Relaxed structures from a DFT study of Ga on Si's site near the interface of SiO2 on the polar faces of Al0.25Ga0.75N

They can include metastable forms and reference structures, such as a clean host or a free molecule. Learned potentials proposed many of the starting structures, and made any amorphous part.

A periodic cell (Al20Ga60H6N75O73Si32, net moment 1 μB), relaxed in r2SCAN:
266
Lattice="11.4786 0 0 -0.4415 11.4701 0 0.8757 -0.6175 24.9292" pbc="T T T"
N 8.505 7.176 0.467
N 4.634 11.056 0.647
N 9.423 4.144 0.683
N 0.186 6.436 0.693
N 5.438 7.911 0.721
N 2.359 8.778 0.655
N 6.264 4.88 0.757
N 3.312 5.678 0.766
N 10.806 9.56 0.817
N 7.799 10.306 0.844
N 1.916 0.398 0.855
N 10.392 1.11 0.925
N 7.248 1.888 0.873
N 1.057 3.372 0.855
N 4.169 2.675 1.001
Ga 10.318 7.712 1.214
Ga 11.175 4.677 1.336
Ga 8.054 5.401 1.252
Ga 1.945 7.008 1.339
Ga 7.239 8.498 1.32
Ga 4.119 9.284 1.305
Al 1.11 10.044 1.297
Ga 6.814 0.074 1.378
Ga 3.755 0.832 1.365
Al 0.62 1.624 1.445
Ga 9.039 2.373 1.406
Al 5.04 6.149 1.408
Al 9.513 10.832 1.423
Ga 5.942 3.157 1.516
Ga 2.806 3.938 1.464
N 8.057 5.442 3.243
N 10.298 7.713 3.201
N 1.12 9.982 3.227
N 6.8 0.08 3.322
N 3.745 0.841 3.326
N 0.646 1.632 3.317
N 11.191 4.683 3.282
N 5.027 6.206 3.304
N 1.987 6.987 3.312
N 7.182 8.472 3.268
N 4.144 9.218 3.289
N 9.466 10.779 3.302
N 8.998 2.394 3.351
N 5.936 3.196 3.429
N 2.828 3.981 3.391
Ga 1.962 0.319 3.9
Ga 10.347 1.109 3.928
Ga 9.412 4.2 3.925
Al 6.345 4.966 3.935
Al 3.283 5.731 3.94
Ga 0.177 6.47 3.893
Ga 8.542 7.214 3.896
Al 5.452 7.974 3.898
Al 2.401 8.752 3.904
Ga 10.806 9.494 3.869
Ga 7.688 10.263 3.926
Ga 7.237 1.865 3.981
Ga 4.147 2.643 3.968
Ga 1.046 3.42 3.955
Ga 4.601 11.014 3.953
N 1.953 0.336 5.843
N 6.348 4.967 5.829
N 3.254 5.748 5.837
N 5.439 8.015 5.804
N 2.421 8.733 5.831
N 10.792 9.504 5.819
N 10.338 1.104 5.866
N 7.213 1.832 5.916
N 4.135 2.644 5.906
N 1.008 3.437 5.887
N 9.462 4.207 5.874
N 0.199 6.443 5.864
N 8.546 7.239 5.852
N 7.644 10.302 5.883
N 4.62 11.004 5.912
Al 1.943 6.976 6.433
Al 6.787 0.081 6.497
Ga 3.716 0.834 6.494
Ga 0.631 1.616 6.486
Ga 9.003 2.391 6.462
Ga 5.92 3.181 6.5
Ga 2.795 3.951 6.468
Al 11.199 4.69 6.465
Ga 8.102 5.457 6.525
Ga 5.033 6.237 6.521
Ga 10.322 7.738 6.471
Ga 7.199 8.498 6.508
Al 4.161 9.247 6.465
Ga 1.072 10.026 6.467
Ga 9.452 10.774 6.457
N 11.197 4.664 8.349
N 1.942 6.955 8.334
N 6.779 0.102 8.392
N 3.686 0.881 8.447
N 0.664 1.575 8.429
N 8.996 2.381 8.382
N 2.821 3.915 8.402
N 10.295 7.768 8.417
N 4.195 9.226 8.377
N 1.082 10.091 8.433
N 9.459 10.764 8.393
N 5.882 3.224 8.454
N 8.052 5.439 8.478
N 5.076 6.241 8.512
N 7.152 8.475 8.472
Al 4.13 2.673 8.945
Ga 2.395 8.755 8.923
Ga 10.326 1.098 8.986
Ga 7.226 1.906 9.027
Ga 9.432 4.161 9.03
Ga 3.288 5.68 9.04
Ga 0.133 6.459 8.954
Ga 7.679 10.277 9.007
Ga 4.575 11.038 9.032
Al 1.971 0.366 9.062
Ga 1.044 3.388 9.051
Al 6.335 4.948 9.144
Ga 8.534 7.235 9.112
Ga 10.796 9.534 9.088
Al 5.438 8.003 9.159
N 4.093 2.729 10.778
N 10.313 1.117 10.89
N 9.444 4.101 10.941
N 0.166 6.485 10.879
N 2.374 8.682 10.855
N 7.709 10.286 10.923
N 2.001 0.389 11.011
N 7.266 1.913 10.976
N 1.001 3.309 10.997
N 3.214 5.72 11.024
N 4.541 11.021 11.02
N 6.322 4.933 11.106
N 8.553 7.238 11.051
N 10.843 9.575 11.088
Al 1.888 6.952 11.191
N 5.355 8.076 11.151
Ga 6.804 0.109 11.512
Ga 3.814 1.003 11.511
Ga 11.207 4.672 11.538
Ga 9.447 10.827 11.545
Al 0.561 1.538 11.576
Al 9.029 2.366 11.564
Ga 5.83 3.081 11.571
Ga 1.194 10.047 11.593
Ga 2.76 3.891 11.658
Ga 8.168 5.405 11.666
Ga 7.233 8.533 11.682
Al 3.954 9.334 11.653
Ga 4.979 6.215 11.812
Ga 10.344 7.738 11.755
O 5.074 1.968 13.013
O 2.64 9.753 13.095
O 11.718 0.964 13.197
H 2.81 3.794 13.176
O 6.945 -0.085 13.28
O 9.303 2.127 13.257
O 11.374 5.149 13.277
H 10.548 7.856 13.268
O 8.676 5.253 13.387
O 7.551 8.897 13.449
O 4.951 6.065 13.642
O 9.094 11.031 13.733
Si 10.294 1.08 13.967
Si 7.513 10.394 14.023
Si 10.064 5.243 14.199
Si 5.191 2.282 14.618
O 3.216 7.706 14.644
O 6.353 3.435 14.749
Si 2.957 9.293 14.671
O 4.359 10.054 14.873
Si 4.092 6.368 14.974
O 3.706 2.703 15.104
O 10.13 4.005 15.23
O 2.964 5.222 15.247
O 10.06 6.559 15.183
O 5.623 1.028 15.521
O 10.601 1.456 15.507
O 6.91 10.455 15.533
O 1.127 3.229 15.674
Si 2.667 3.727 15.801
O 1.811 9.589 15.774
Si 5.369 10.924 15.792
O 7.704 5.602 15.883
Si 11.041 2.955 16.015
Si 7.083 4.086 16.056
Si 8.895 6.68 16.281
O 4.981 6.59 16.352
O 8.565 8.274 16.507
O 10.806 9.729 16.573
O 8.099 3.022 16.734
O 5.875 4.269 17.129
Si 0.844 9.406 17.085
Si 9.384 9.426 17.32
O 4.886 10.599 17.284
O 2.978 3.715 17.366
O 10.592 3.073 17.58
O 8.502 10.758 17.621
Si 5.513 5.75 17.673
O 9.4 6.194 17.743
O 0.86 7.893 17.731
Si 9.033 2.977 18.072
O 1.323 10.494 18.211
O 6.842 6.268 18.503
Si 3.031 4.581 18.708
O 4.303 5.593 18.726
Si 5.31 -0.373 18.812
O 1.699 5.506 18.809
O 9.828 8.947 18.81
O 8.858 1.599 18.876
Si 8.362 5.784 18.92
Si 8.396 0.064 18.957
O 4.408 0.971 18.968
O 8.532 4.173 19.063
Si 1.246 7.038 19.082
O 6.817 0.024 19.169
O 2.541 7.821 19.631
O 4.357 9.809 19.657
Si 1.611 -0.428 19.751
O 3.215 3.429 19.817
O 2.092 1.095 20.005
Si 3.537 1.857 20.033
O 11.522 6.903 20.189
Si 9.883 9.857 20.163
O 11.103 10.906 20.174
O 8.846 6.507 20.277
O 8.566 10.773 20.255
Si 3.198 9.031 20.474
O 2.027 10.109 20.747
Si 10.147 7.133 21.019
O 9.995 8.723 21.292
O 4.42 1.904 21.383
O 3.733 8.298 21.809
O 5.683 -0.274 22.168
O 10.071 6.473 22.534
Si 5.244 1.215 22.575
O 1.523 7.227 23.153
O 5.932 8.646 23.245
O 6.505 1.955 23.293
O 5.379 4.214 23.256
O 11.484 4.23 23.253
O 10.194 1.88 23.404
O 8.8 4.117 23.392
O 2.772 4.615 23.386
O 7.355 6.257 23.392
O 1.56 0.793 23.492
Ga 3.066 8.194 23.546
O 8.632 8.322 23.549
O 2.471 9.925 23.533
O 4.616 6.603 23.613
O 10.315 10.317 23.605
Ga 5.97 10.405 23.599
O 7.727 10.881 23.571
O 4.103 0.924 23.746
Ga 7.043 3.706 23.732
Ga 1.204 5.498 23.654
Si 8.929 6.738 23.658
Si 10.215 3.432 23.797
Ga 11.301 0.552 23.872
Si 4.203 5.027 23.908
Si 6.122 7.23 23.889
Si 2.823 -0.046 24.003
Si 8.843 9.841 23.999
H 11.644 9.029 24.723
H 8.084 1.24 24.777
H 1.987 2.746 24.759
H 5.076 2.072 24.913

A periodic cell (Al20Ga60H6N75O73Si32, net moment 1 μB), relaxed in r2SCAN:
266
Lattice="11.4786 0 0 -0.4415 11.4701 0 0.8757 -0.6175 24.9292" pbc="T T T"
N 8.404 7.106 0.476
N 9.307 4.071 0.687
N 0.08 6.345 0.705
N 5.339 7.842 0.738
N 4.526 10.982 0.672
N 1.796 0.296 0.806
N 0.958 3.296 0.844
N 6.15 4.801 0.761
N 3.207 5.608 0.77
N 10.68 9.481 0.812
N 7.673 10.252 0.822
N 10.29 1.047 0.919
N 7.141 1.818 0.874
N 4.054 2.587 0.98
N 2.267 8.701 0.996
Ga 10.228 7.625 1.211
Ga 11.069 4.605 1.327
Ga 7.946 5.331 1.253
Ga 7.146 8.43 1.319
Al 0.952 9.986 1.304
Ga 6.72 0.017 1.404
Ga 3.622 0.754 1.357
Al 0.521 1.553 1.426
Ga 8.937 2.31 1.407
Al 4.933 6.08 1.413
Ga 1.814 6.862 1.359
Ga 4.08 9.206 1.363
Al 9.399 10.765 1.398
Ga 5.829 3.082 1.521
Ga 2.704 3.867 1.456
N 7.964 5.377 3.246
N 10.208 7.646 3.207
N 1.017 9.924 3.239
N 6.706 0.02 3.335
N 3.647 0.773 3.316
N 0.562 1.564 3.302
N 11.1 4.608 3.283
N 4.938 6.142 3.311
N 1.895 6.909 3.338
N 7.095 8.413 3.27
N 4.068 9.158 3.329
N 9.369 10.716 3.284
N 8.906 2.329 3.35
N 5.84 3.129 3.43
N 2.74 3.913 3.386
Ga 1.869 0.258 3.911
Ga 10.259 1.044 3.917
Ga 9.325 4.136 3.925
Al 6.256 4.902 3.939
Ga 0.08 6.398 3.899
Ga 8.455 7.15 3.896
Al 5.375 7.905 3.917
Al 2.307 8.685 3.904
Ga 10.701 9.427 3.869
Ga 7.601 10.2 3.931
Ga 7.15 1.808 3.989
Ga 4.053 2.577 3.971
Ga 0.956 3.355 3.951
Al 3.199 5.661 3.95
Ga 4.509 10.961 3.972
N 6.272 4.91 5.833
N 3.182 5.687 5.845
N 5.364 7.959 5.818
N 2.346 8.677 5.832
N 10.712 9.453 5.817
N 1.879 0.281 5.851
N 10.261 1.051 5.856
N 7.138 1.78 5.92
N 4.059 2.585 5.907
N 0.936 3.382 5.884
N 9.387 4.153 5.873
N 0.123 6.388 5.87
N 8.468 7.186 5.851
N 7.568 10.25 5.885
N 4.543 10.953 5.926
Al 1.872 6.921 6.435
Al 6.717 0.031 6.504
Ga 3.641 0.783 6.506
Ga 0.552 1.566 6.482
Ga 8.931 2.34 6.465
Ga 5.845 3.127 6.505
Ga 2.722 3.894 6.476
Al 11.125 4.635 6.465
Ga 8.031 5.403 6.524
Ga 4.96 6.18 6.534
Ga 10.246 7.686 6.468
Ga 7.127 8.447 6.514
Al 4.084 9.191 6.473
Ga 0.997 9.964 6.467
Ga 9.378 10.724 6.458
N 11.139 4.62 8.348
N 1.889 6.911 8.335
N 6.72 0.062 8.396
N 0.598 1.534 8.421
N 8.935 2.342 8.384
N 2.767 3.868 8.41
N 10.232 7.729 8.411
N 4.129 9.18 8.389
N 1.021 10.035 8.43
N 9.397 10.725 8.393
N 3.625 0.836 8.461
N 5.82 3.18 8.455
N 7.999 5.399 8.474
N 5.017 6.197 8.524
N 7.091 8.439 8.473
Ga 0.077 6.421 8.944
Ga 2.332 8.703 8.948
Al 1.896 0.314 9.037
Ga 10.262 1.059 8.988
Ga 7.167 1.868 9.039
Al 4.076 2.632 8.961
Ga 0.988 3.348 9.048
Ga 9.376 4.122 9.037
Ga 7.621 10.238 9.015
Ga 4.525 10.989 9.032
Al 6.288 4.904 9.142
Ga 3.226 5.636 9.055
Ga 8.474 7.199 9.108
Ga 10.732 9.492 9.088
Al 5.384 7.964 9.167
N 4.056 2.679 10.804
N 10.268 1.091 10.892
N 11.592 6.463 10.856
N 2.324 8.637 10.895
N 7.664 10.267 10.927
N 1.926 0.341 10.973
N 7.225 1.89 10.981
N 0.964 3.282 10.99
N 9.405 4.074 10.954
N 3.169 5.675 11.046
N 8.502 7.225 11.039
N 4.503 10.986 11.03
N 6.305 4.899 11.085
N 10.791 9.55 11.083
Al 1.832 6.902 11.235
N 5.317 8.053 11.155
Ga 3.721 0.933 11.411
Ga 6.765 0.093 11.525
Ga 11.174 4.651 11.53
Al 0.518 1.52 11.556
Al 8.988 2.338 11.575
Ga 5.799 3.068 11.612
Ga 1.14 10.014 11.596
Ga 9.407 10.807 11.553
Ga 2.719 3.844 11.692
Ga 8.141 5.394 11.672
Ga 10.293 7.71 11.744
Ga 7.195 8.518 11.696
Al 3.91 9.299 11.679
Ga 4.964 6.178 11.776
O 5.125 2.163 13.119
O 2.642 9.837 13.104
O 11.734 0.988 13.193
H 2.751 3.695 13.208
O 11.467 5.214 13.235
O 6.986 -0.06 13.289
O 9.3 2.125 13.265
H 10.526 7.855 13.251
O 8.775 5.416 13.361
O 7.571 8.919 13.451
O 5.076 5.936 13.585
O 9.144 11.046 13.738
Si 10.324 1.116 13.981
Si 7.568 10.419 14.025
Si 10.161 5.329 14.17
O 3.505 7.799 14.35
Si 3.112 9.34 14.632
Si 5.309 2.471 14.701
O 6.539 3.552 14.792
O 4.455 10.2 14.817
Si 4.217 6.415 14.857
O 10.189 4.023 15.107
O 2.982 5.396 15.156
O 10.237 6.591 15.218
O 3.894 2.955 15.343
O 5.74 1.163 15.533
O 10.68 1.536 15.507
O 7.015 10.538 15.546
O 1.234 3.305 15.569
Si 5.477 11.053 15.741
Si 2.706 3.945 15.834
Si 11.149 3.056 15.942
O 7.865 5.72 15.899
O 2.119 9.405 15.893
Si 7.235 4.21 16.099
O 5.085 6.684 16.23
Si 9.066 6.793 16.301
O 8.831 8.416 16.476
O 11.177 9.692 16.613
O 8.24 3.154 16.805
O 5.981 4.398 17.126
Si 1.167 9.309 17.223
O 5.022 10.723 17.244
Si 9.718 9.508 17.307
O 2.735 4.178 17.418
O 10.771 3.342 17.501
O 8.94 10.918 17.532
Si 5.605 5.904 17.587
O 9.495 6.351 17.795
O 1.136 7.844 17.953
Si 9.251 3.181 18.086
O 1.685 10.429 18.296
O 6.921 6.44 18.387
Si 5.704 -0.095 18.682
O 4.407 5.846 18.651
Si 3.143 4.85 18.814
O 10.112 9.037 18.814
Si 8.832 0.247 18.851
O 7.234 0.323 18.87
O 4.76 1.209 18.899
O 9.302 1.781 18.876
Si 8.392 5.941 18.914
O 8.659 4.336 19.082
O 1.977 5.77 19.42
Si 1.119 7.151 19.468
O 2.259 1.264 19.665
O 3.549 3.578 19.727
O 4.972 10.154 19.704
Si 1.982 -0.347 19.761
Si 3.709 1.988 19.876
O 11.184 6.592 20.092
Si 10.199 9.894 20.195
O 8.953 10.937 20.168
O 8.612 6.71 20.309
O 11.543 10.799 20.342
O 1.59 8.302 20.463
O 2.704 10.734 20.842
Si 10.002 7.114 21.045
Si 4.137 9.999 21.053
O 10.095 8.723 21.299
O 4.386 1.849 21.35
O 3.952 8.574 21.682
O 5.472 -0.457 22.146
Ga 2.195 8.33 22.205
O 9.904 6.37 22.511
Si 5.096 1.154 22.577
O 1.183 7.204 23.143
O 6.4 1.77 23.277
O 5.21 4.001 23.322
O 11.369 4.18 23.291
O 6.03 8.572 23.252
O 10.082 1.818 23.393
O 8.663 3.992 23.381
O 2.651 4.597 23.383
O 7.268 6.173 23.438
O 1.451 0.722 23.454
O 8.614 8.266 23.529
O 2.222 9.742 23.493
O 7.591 10.822 23.523
Ga 1.08 5.502 23.631
O 4.577 6.495 23.585
O 10.19 10.294 23.596
O 3.986 0.729 23.701
Ga 6.919 3.609 23.741
Si 8.828 6.68 23.668
Ga 5.871 10.273 23.7
Si 10.102 3.368 23.795
Si 2.655 -0.205 23.948
Ga 11.195 0.512 23.867
Si 4.093 4.973 23.898
Si 6.019 7.149 23.89
Si 8.725 9.792 23.971
H 1.885 2.695 24.748
H 11.567 8.898 24.713
H 7.987 1.162 24.778
H 4.972 2.011 24.896

A periodic cell (Al20Ga60H6N75O73Si32, charge +1, net moment 2 μB), relaxed in r2SCAN:
266
Lattice="11.4786 0 0 -0.4415 11.4701 0 0.8757 -0.6175 24.9292" pbc="T T T"
N 8.401 7.108 0.474
N 9.311 4.073 0.678
N 0.082 6.356 0.69
N 5.335 7.844 0.735
N 4.53 10.984 0.68
N 1.799 0.292 0.808
N 0.961 3.294 0.838
N 6.152 4.8 0.758
N 3.207 5.605 0.767
N 10.684 9.483 0.816
N 7.675 10.252 0.825
N 10.295 1.046 0.916
N 7.146 1.818 0.874
N 4.058 2.585 0.981
N 2.268 8.703 1.003
Ga 10.22 7.631 1.216
Ga 11.071 4.602 1.323
Ga 7.947 5.33 1.252
Ga 7.143 8.432 1.323
Al 0.954 9.988 1.325
Ga 6.724 0.019 1.413
Ga 3.627 0.754 1.368
Al 0.524 1.551 1.43
Ga 8.942 2.309 1.406
Al 4.936 6.079 1.413
Ga 1.824 6.863 1.365
Ga 4.083 9.208 1.371
Al 9.399 10.767 1.406
Ga 5.833 3.081 1.523
Ga 2.709 3.863 1.458
N 7.968 5.378 3.243
N 10.212 7.647 3.206
N 1.018 9.926 3.249
N 6.71 0.021 3.341
N 3.65 0.774 3.322
N 0.566 1.565 3.303
N 8.912 2.331 3.349
N 11.105 4.615 3.275
N 4.94 6.143 3.31
N 1.897 6.911 3.338
N 7.097 8.414 3.271
N 4.07 9.16 3.333
N 9.371 10.718 3.289
N 5.844 3.13 3.431
N 2.743 3.913 3.385
Ga 1.872 0.261 3.92
Ga 10.262 1.046 3.923
Ga 9.328 4.138 3.924
Al 6.259 4.903 3.94
Ga 0.083 6.401 3.905
Ga 8.456 7.15 3.898
Al 5.377 7.905 3.921
Al 2.311 8.687 3.912
Ga 10.702 9.43 3.877
Ga 7.603 10.201 3.937
Ga 7.155 1.81 3.992
Ga 4.057 2.578 3.975
Ga 0.961 3.357 3.952
Al 3.203 5.661 3.953
Ga 4.513 10.963 3.979
N 6.276 4.912 5.833
N 3.185 5.69 5.846
N 5.368 7.961 5.821
N 2.349 8.68 5.836
N 10.716 9.455 5.823
N 1.881 0.283 5.857
N 10.265 1.052 5.861
N 7.143 1.782 5.922
N 4.062 2.587 5.909
N 0.938 3.384 5.885
N 9.392 4.154 5.872
N 0.126 6.39 5.873
N 8.472 7.187 5.853
N 7.573 10.251 5.891
N 4.547 10.955 5.93
Al 1.878 6.924 6.438
Al 6.72 0.033 6.508
Ga 3.645 0.785 6.511
Ga 0.556 1.568 6.487
Ga 8.935 2.342 6.467
Ga 5.848 3.128 6.507
Ga 2.726 3.896 6.477
Al 11.129 4.637 6.467
Ga 8.034 5.404 6.522
Ga 4.963 6.182 6.534
Ga 10.249 7.688 6.471
Ga 7.13 8.449 6.516
Al 4.088 9.194 6.478
Ga 1 9.966 6.473
Ga 9.382 10.726 6.464
N 1.894 6.916 8.338
N 6.725 0.063 8.4
N 0.603 1.537 8.427
N 8.94 2.344 8.388
N 2.769 3.871 8.41
N 11.142 4.622 8.351
N 10.237 7.732 8.416
N 4.134 9.183 8.393
N 1.024 10.039 8.438
N 9.403 10.727 8.401
N 3.629 0.838 8.464
N 5.824 3.181 8.456
N 8.002 5.4 8.475
N 5.021 6.199 8.524
N 7.097 8.44 8.478
Ga 0.085 6.424 8.938
Al 1.902 0.319 9.046
Ga 10.268 1.062 8.994
Ga 7.171 1.869 9.04
Al 4.078 2.634 8.961
Ga 9.379 4.124 9.037
Ga 2.339 8.709 8.952
Ga 7.625 10.241 9.019
Ga 4.528 10.993 9.038
Ga 0.993 3.351 9.05
Al 6.289 4.905 9.139
Ga 3.231 5.638 9.054
Ga 8.478 7.199 9.102
Ga 10.739 9.495 9.091
Al 5.387 7.966 9.169
N 4.056 2.686 10.803
N 10.273 1.092 10.898
N 0.122 6.469 10.852
N 2.33 8.645 10.899
N 7.67 10.268 10.932
N 1.932 0.349 10.983
N 7.228 1.891 10.983
N 0.964 3.289 10.995
N 9.407 4.077 10.957
N 3.174 5.68 11.044
N 8.506 7.224 11.041
N 4.506 10.991 11.036
N 6.304 4.9 11.083
N 10.798 9.552 11.102
Al 1.843 6.91 11.231
N 5.323 8.055 11.159
Ga 3.731 0.942 11.431
Ga 6.767 0.094 11.529
Ga 11.176 4.656 11.522
Al 0.523 1.524 11.564
Al 8.988 2.338 11.579
Ga 5.799 3.068 11.608
Ga 1.153 10.023 11.612
Ga 9.408 10.811 11.567
Ga 2.724 3.851 11.691
Ga 8.13 5.391 11.665
Ga 10.296 7.707 11.715
Ga 7.198 8.521 11.7
Al 3.918 9.304 11.682
Ga 4.965 6.181 11.778
O 5.12 2.142 13.106
O 2.634 9.845 13.11
O 11.735 1.002 13.203
H 2.744 3.71 13.209
O 11.434 5.264 13.226
H 10.512 7.836 13.245
O 6.99 -0.075 13.292
O 9.295 2.128 13.27
O 8.745 5.406 13.362
O 7.598 8.913 13.451
O 5.071 5.936 13.586
O 9.151 11.049 13.739
Si 10.323 1.122 13.986
Si 7.578 10.413 14.028
Si 10.13 5.342 14.171
O 3.476 7.786 14.339
Si 3.109 9.331 14.632
Si 5.302 2.455 14.689
O 6.524 3.546 14.784
O 4.464 10.172 14.811
Si 4.206 6.414 14.854
O 10.194 4.03 15.091
O 2.983 5.384 15.167
O 10.204 6.609 15.21
O 3.884 2.933 15.325
O 5.739 1.149 15.519
O 10.67 1.544 15.514
O 7.021 10.529 15.547
O 1.228 3.306 15.558
Si 5.48 11.04 15.728
Si 2.707 3.926 15.828
Si 11.147 3.063 15.94
O 7.843 5.728 15.89
O 2.127 9.399 15.905
Si 7.213 4.214 16.09
O 5.072 6.7 16.224
Si 9.034 6.807 16.299
O 8.814 8.43 16.473
O 11.179 9.672 16.617
O 8.232 3.171 16.797
O 5.958 4.405 17.116
Si 1.171 9.312 17.228
O 5.019 10.722 17.232
Si 9.713 9.513 17.304
O 2.741 4.131 17.417
O 10.763 3.372 17.492
O 8.952 10.931 17.523
Si 5.582 5.912 17.578
O 9.469 6.363 17.792
O 1.154 7.854 17.988
Si 9.243 3.198 18.078
O 1.682 10.428 18.307
O 6.895 6.444 18.386
O 4.375 5.852 18.635
Si 5.71 -0.071 18.655
Si 8.835 0.267 18.834
O 7.238 0.353 18.838
Si 3.136 4.827 18.802
O 10.099 9.039 18.814
O 4.753 1.223 18.874
O 9.313 1.797 18.863
Si 8.365 5.946 18.91
O 8.644 4.344 19.079
O 1.943 5.724 19.401
Si 1.101 7.101 19.459
O 2.265 1.262 19.683
O 3.554 3.579 19.741
O 4.988 10.188 19.693
Si 1.975 -0.341 19.767
Si 3.717 1.989 19.872
O 11.158 6.598 20.091
Si 10.181 9.903 20.19
O 8.946 10.955 20.157
O 8.587 6.713 20.308
O 11.541 10.783 20.347
O 1.574 8.207 20.535
O 2.689 10.687 20.841
Si 9.969 7.124 21.044
Si 4.155 10.012 21.033
O 4.399 1.828 21.339
O 10.074 8.73 21.295
O 3.983 8.548 21.6
O 5.464 -0.469 22.154
Ga 2.278 8.329 22.247
O 9.899 6.385 22.513
Si 5.1 1.15 22.578
O 1.189 7.178 23.097
O 5.985 8.573 23.246
O 6.402 1.764 23.279
O 5.211 3.999 23.317
O 11.359 4.174 23.265
O 1.454 0.658 23.426
O 10.094 1.809 23.39
O 8.661 3.986 23.374
O 2.652 4.594 23.374
O 7.257 6.172 23.434
O 8.582 8.267 23.529
O 2.306 9.712 23.518
O 7.591 10.82 23.521
Ga 1.076 5.465 23.634
O 4.562 6.496 23.581
O 10.191 10.278 23.599
O 3.987 0.732 23.7
Ga 6.919 3.604 23.741
Si 8.815 6.682 23.67
Ga 5.874 10.274 23.714
Si 10.097 3.359 23.789
Ga 11.199 0.498 23.866
Si 4.095 4.968 23.898
Si 6.009 7.149 23.89
Si 2.674 -0.221 23.956
Si 8.722 9.789 23.976
H 1.893 2.689 24.742
H 11.552 8.92 24.719
H 7.99 1.16 24.778
H 4.976 2.006 24.896
